Computed values

compound; symmetry; theory; result
Ba5Ce4ZrO15; C2/m; r2SCAN's bands fitted to HSE06's (with spin-orbit coupling); E_CBM − E_VBM of the bands used (HSE06+SOC) 4.12 eV
LiRuF₆; R3̄; r2SCAN+DMFT at 600 K with no U on the anions, paramagnetic, at long wavelengths; long-wavelength index of refraction from dynamical mean-field theory 1.81